When SnSi2O6 (C2) is calculated with DFT (PBE), the hole mass (harmonic mean over directions) is 3.024 m_e.
We ran LDA (VWN) on cubic perovskite YAlO3 and found that its hole mass (harmonic mean over directions) is 0.734 m_e.
We ran DFT (PBEsol) on CaCN2 (R-3m) ((0001)-plane biaxial strain: -0.5%) and found that its hole mass (harmonic mean over directions) is 0.816 m_e, its energy relative to the unstrained cell is 0.320 meV/atom and its mean in-plane stress, positive in tension is -0.553 GPa.
When Pb5SeTe4 (R-3m) is calculated with DFT (LDA) (remark: doubtful), the hole mass (harmonic mean over directions) is 0.076 m_e.
We ran DFT (LDA) on Ge3Si3N8 (C2) (+1.5% [010]/[001] shear strain) (remark: doubtful) and found that its hole mass (harmonic mean over directions) is 1.286 m_e.
We ran DFT (PBE) on InAl3O6 (R3) and found that its hole mass (harmonic mean over directions) is 2.241 m_e.
When MgCdW2O8 (P2) (uniaxial strain ∥ [001]: +3.6%) is calculated with DFT (PBE) (remark: doubtful), the hole mass (harmonic mean over directions) is 1.950 m_e.
When GeSc4Te7 (P-3m1) is calculated with DFT (LDA), the hole mass (harmonic mean over directions) is 0.393 m_e.
When MgCd2ZnSe4 (P3m1) is calculated with DFT (PBEsol), the hole mass (harmonic mean over directions) is 0.274 m_e.
We ran DFT (PBEsol) on NaGaTe2 (I-42d) (with the lattice vectors of AgGaTe2) and found that its hole mass (harmonic mean over directions) is 0.426 m_e.
When SnSi4Ge5 (I-4) (uniaxial strain ∥ [001]: -0.5%) is calculated with DFT (PBEsol), the hole mass (harmonic mean over directions) is 0.161 m_e, the energy relative to the unstrained cell is 0.181 meV/atom and the uniaxial stress, positive in tension is -0.482 GPa.
We ran WC on Mg5SSe4 (I-4m2) (remark: doubtful) and found that its hole mass (harmonic mean over directions) is 0.540 m_e.
We ran mBJ on AlBN2 (P3m1) and found that its hole mass (harmonic mean over directions) is 0.870 m_e.
When Ge2SSe (Pmn21) is calculated with mBJ, the hole mass (harmonic mean over directions) is 0.417 m_e.
We ran DFT (r2SCAN) on rock-salt AgBr and found that its hole mass (harmonic mean over directions) is 0.575 m_e. When AgBr (Fm-3m) is measured, the hole mass is 1.71 m_e (single crystal, polaron mass; one of two values from band anisotropy, cyclotron resonance).
When beta-Ge3N4 (P63/m) (+2% (0001) biaxial strain, out-of-plane dimension fixed) is calculated with DFT (PBE) (remark: doubtful), the hole mass (harmonic mean over directions) is 3.584 m_e and the energy relative to the unstrained cell is 12.95 meV/atom.
When alpha-LiAlO2 (R-3m) (at 6 GPa) is calculated with DFT (PBE), the hole mass (harmonic mean over directions) is 1.732 m_e.
When GaAlP2 (R3m) (-1.5% uniaxial strain along [1-100]) is calculated with GLLB-SC, the hole mass (harmonic mean over directions) is 0.312 m_e.
When In4Ga4SSe7 (P3m1) is calculated with DFT (LDA), the hole mass (harmonic mean over directions) is 0.392 m_e.
We ran DFT (PBE) on HfO2 (Pca21) (uniaxial strain ∥ [100]: +2%) and found that its hole mass (harmonic mean over directions) is 2.071 m_e, its energy relative to the unstrained cell is 3.573 meV/atom and its uniaxial stress, positive in tension is 5.110 GPa.
We ran RPBE on SrMgBr4 (P4/mmm) and found that its hole mass (harmonic mean over directions) is 0.904 m_e.
We ran revPBE+D3(BJ) on Sn2GeSi3N8 (Pm) ((001)-plane biaxial strain: +1.5%) (remark: doubtful) and found that its hole mass (harmonic mean over directions) is 2.493 m_e.
When CsCdBr3 (P63/mmc) (+1% uniaxial strain along [0001], other dimensions held) is calculated with DFT (r2SCAN) (remark: doubtful), the hole mass (harmonic mean over directions) is 0.970 m_e.
We ran DFT (LDA) on Y2Ga3N5 (R-3m) and found that its hole mass (harmonic mean over directions) is 0.665 m_e.